First-principles data

Crystal & Symmetry & Case & Method & DOS near EF (about ±0.4 eV) [states/eV per atom] \\
\hline
YbNi4P2 & P4_2/mnm & neutral Ni vacancy (V_Ni), 28-atom cell & r2SCAN-L & 0.707 \\
Zr2CdAu & P2_1/m & - & r2SCAN & 0.592 \\
Ta2IrGa3 & P63/mmc & Nb substituting for Ta, 1 in 12 & r2SCAN & 0.470 \\
ordered Sn0.5Ge0.5 & P-4m2 & - & AM05 & 0.132 \\
Ti2MoCo6Ni3 & R3m & - & HISS & 0.384 \\
Cu2CdSnSe2Te2 & Fmm2 & Ag substitutional on Cu (Ag_Cu), 1 in 8 & optB88-vdW & 0.161 \\
MgCo2P2 & I4/mmm & In substitutional on Mg (In_Mg), 1 in 5 & PBEsol & 0.593 \\
NaCu4S4 & P-3m1 & I substitutional on S (I_S) (next to 4 Cu), 6.25% I & PBEsol & 0.254 \\